Computed values

compound, case, theory, remark, ω_max(Γ) [1/cm]
L12 Pd3Au, -, RPBE, without LO-TO splitting, 181
ScBiSe2Te, sheet, DFT (PBEsol), without LO-TO splitting, 254